Computed values

Compound  Symmetry  Functional  Remark  Result
rhombohedral CsCePo2  R-3m  r2SCAN+rVV10 shifted to the HSE06 gap  -  refractive index n (λ → ∞) 2.42; high-frequency dielectric constant ε∞ 5.84; real refractive index (589 nm) 2.64; long-wavelength birefringence 0.122; birefringence (λ = 589 nm) 0.204; E_onset (direct absorption, α = 1/μm) 2.83 eV
tetragonal SmAg2Ge2  I4/mmm  DFT-r2SCAN  -  B0 93 GPa
tetragonal Nb4Rh5In  P4/mmm  DFT-r2SCAN  -  nearest-neighbour Nb–Rh distance 2.75 Å; nearest-neighbour Rh–In distance 2.81 Å
ScZrAl  P4/nmm  DFT-r2SCAN  -  Sc 3d partial density of states at the Fermi level per eV per Sc atom 0.81; Zr 4d partial density of states at the Fermi level per eV per Zr atom 0.74; Al 3p partial density of states at the Fermi level per eV per Al atom 0.22
monoclinic Bi2Te2Se  P21/m  r2SCAN+rVV10  -  density-of-states mass of conduction electrons 1.0 m0; 300 K effective density of conduction-band states NC 2.7e+19 per cm³; energy difference between the first and second conduction bands 0.00 eV; effective mass of a hole (m*h) 0.69 m0; hole density-of-states effective mass 2.3 m0; effective density of states at the valence band edge at room temperature 8.5e+19 per cm³
monoclinic CsNiS  C2/m  r2SCAN+rVV10  -  R at λ = 450 nm 25 %; R at λ = 550 nm 22 %; R at λ = 633 nm 12 %; R at λ = 650 nm 13 %
tetragonal LaSc2Ru  P4/mmm  DFT-r2SCAN  -  La 5d PDOS per atom integrated over occupied states 2.6; normalized first moment of the occupied La 5d projected density of states about EF -1.00 eV; La 4f PDOS per atom integrated over occupied states 0.1; normalized first moment of the occupied La 4f projected density of states about EF -0.63 eV; Sc 3d PDOS per atom integrated over occupied states 1.7; normalized first moment of the occupied Sc 3d projected density of states about EF -1.68 eV
KCrGeS3  P21/m  DFT-r2SCAN  -  total magnetic moment per atom 0.50 μB/atom
monoclinic Sr6As3N  P21/c  r2SCAN+rVV10  -  elastic constant C11 64.1 GPa; elastic constant C12 33.5 GPa; elastic constant C13 27.7 GPa; elastic constant C22 80.5 GPa; elastic constant C23 26.4 GPa; elastic constant C33 66.1 GPa
cubic Rh2CuSb  Fm-3m  DFT-r2SCAN  -  DOS at EF 0.67 per eV per atom
orthorhombic Mg2Ir3Zn3  Amm2  DFT-r2SCAN  metallic, and in good metals electrons carry most of the heat  electronic thermal conductivity from the Wiedemann–Franz law at room temperature 37 W m⁻¹ K⁻¹; K/μ 2.52; longitudinal wave velocity 4.57 km/s; shear sound velocity 2.33 km/s; average speed of sound 2.61 km/s; Debye temperature (ΘD) 316 K; minimum phonon thermal conductivity 0.85 W m⁻¹ K⁻¹
monoclinic RbAg3SeS  C2/m  DFT-r2SCAN  -  density-of-states mass of conduction electrons 0.20 m0; 300 K effective density of conduction-band states NC 2.2e+18 per cm³; energy difference between the first and second conduction bands 1.32 eV; effective mass of a hole (m*h) 0.62 m0; hole density-of-states effective mass 2.2 m0; effective density of states at the valence band edge at room temperature 8.2e+19 per cm³
tetragonal ordered Mg0.5Zn0.5Mn2S4  I-4m2  r2SCAN + SOC  -  magneto-crystalline anisotropy energy density K_MCA -0.70 MJ/m³; MAE -0.29 meV per magnetic atom
monoclinic RbNb2PSe10  Pc  r2SCAN+rVV10  -  avg. Bader vol. (Rb) 29.9 Å³; avg. Bader vol. (Nb) 13.3 Å³; avg. Bader vol. (P) 14.5 Å³; avg. Bader vol. (Se) 30.4 Å³
tetragonal Mg2Rh4AlGe  P4/mmm  DFT-r2SCAN  metallic, and in good metals electrons carry most of the heat  electronic thermal conductivity from the Wiedemann–Franz law at room temperature 190 W m⁻¹ K⁻¹; K/μ 1.83; longitudinal wave velocity 6.06 km/s; shear sound velocity 3.41 km/s; average speed of sound 3.79 km/s; Debye temperature (ΘD) 471 K; minimum phonon thermal conductivity 1.2 W m⁻¹ K⁻¹
hexagonal La5Ru19P12  P-62m  DFT-r2SCAN  -  ħω_p 1.88 eV; root mean square (RMS) electron velocity on the Fermi surface 2.15 ×10⁵ m/s; electrical resistivity times electron MFP 32.2 ×10⁻¹⁶ Ω m²; ωp,min 1.15 eV; Drude plasma energy (maximum over directions) 2.82 eV; resistivity–mean free path product along the best axis 14.8 ×10⁻¹⁶ Ω m²